| Formula | Symmetry | System | Theory | Computed VBM–CBM gap [eV] |
|---|---|---|---|---|
| monoclinic FeCo3Pt4Ni6 | #6 | - | DFT-PBEsol | 0.00 |
| tetragonal Nb8Re | #139 | at 4 GPa | optB88-vdW | 0.00 |
| triclinic NaCuI6 | #2 | on the lattice of NaAuI6 | DFT-HSE06 | 0.88 |
| tetragonal Mg2ZrRu4Ge | #123 | - | AM05 | 0.00 |